First-principles data

| Formula | Symmetry | Functional | Density [g/cm³] | Energy above competing phases [meV/atom] | Cohesive energy [eV/atom] | States at Fermi level [per eV per atom] |
|---|---|---|---|---|---|---|
| scandium aluminum silicide (Sc2AlSi) | Amm2 | r2SCAN+rVV10 | 3.09 | 59 | 4.91 | 0.58 |